lanthanum pyrosilicate in P2₁/m, No. 11, bismuth on the silicon site (site 2 of 2), doped with 25% bismuth | r²SCAN | net spin moment of the cell: 1 μB | largest spin moment on one atom: 0.290 μB
GeBi₂Te₄, arsenic on the tellurium site (next to 3 Bi) in a sheet, substitution level 1/16 | r²SCAN (remark: doubtful) | net spin moment of the cell: 0.333 μB | largest spin moment on one atom: 0.035 μB
Cd2Ta2O7 in Fd-3m, Tl substituting for Cd, 1 in 8 | GGA-PBE (remark: doubtful: the moment doesn't fit the electron count, so bands are partly filled on this k-mesh) | net spin moment of the cell: 0.889 μB | largest spin moment on one atom: 0.255 μB
MoSi2-type FeAl₂, tin on the aluminum site, substitution level 1/18 | GGA-PBE | net spin moment of the cell: 1 μB | largest spin moment on one atom: 0.200 μB
scheelite hafnium germanate, aluminum on the germanium site, substitution level 1/4 | GGA-PBE | net spin moment of the cell: 1 μB | largest spin moment on one atom: 0.104 μB
GaAlO₃ in R32, No. 155, neutral fluorine interstitial, 40-atom host supercell | GGA-PBE | net spin moment of the cell: 1 μB | largest spin moment on one atom: 0.243 μB
NaGaSi₂O₆ clinopyroxene, antimony on the silicon site, doped with 25% antimony | GGA-PBE | net spin moment of the cell: 0.944 μB | largest spin moment on one atom: 0.207 μB
LuSH in P4/nmm, No. 129, neutral sulfur vacancy, 24-atom host supercell | WC (remark: doubtful) | net spin moment of the cell: 0.222 μB | largest spin moment on one atom: 0.035 μB
manganese monoselenide in C2/m, No. 12, chlorine on the selenium site, (11-20)-oriented, in-plane biaxial strain of +2%, 1 of 18 sites doped | BLYP (remark: doubtful) | net spin moment of the cell: 0.000 μB | largest spin moment on one atom: 4.261 μB
YSc₄N₅ in C2/m, No. 12, neutral scandium vacancy (site 1 of 2), 30-atom host supercell | rSCAN (remark: doubtful: the moment doesn't fit the electron count, so bands are partly filled on this k-mesh) | net spin moment of the cell: 1.743 μB | largest spin moment on one atom: 0.293 μB
CoF2 in P42/mnm, neutral F interstitial, 24-atom cell | GGA-PBEsol | net spin moment of the cell: 25 μB | largest spin moment on one atom: 2.756 μB
NaLiGe2Si2N6 in Cm, C substituting for N (next to 2 Ge), 8.33% C | GGA-PBEsol | net spin moment of the cell: 1 μB | largest spin moment on one atom: 0.233 μB
HfTiS₃Se in P3m1, No. 156, neutral sulfur vacancy (site 2 of 3), 24-atom host supercell | PBE+D3(BJ) (remark: doubtful: the moment doesn't fit the electron count, so bands are partly filled on this k-mesh) | net spin moment of the cell: 1.067 μB | largest spin moment on one atom: 0.132 μB
β-trisilicon tetranitride, carbon on the nitrogen site (site 1 of 2), substitution level 1/16 | GGA-PBEsol | net spin moment of the cell: 0.999 μB | largest spin moment on one atom: 0.349 μB
B1 aluminium nitride, lead on the aluminum site, substitution level 1/27 | mBJ | net spin moment of the cell: 1 μB | largest spin moment on one atom: 0.317 μB
Li₅TaO₅ in C2/m, No. 12, neutral tantalum interstitial, 33-atom host supercell | GGA-PBEsol (remark: doubtful) | net spin moment of the cell: 0.421 μB | largest spin moment on one atom: 0.077 μB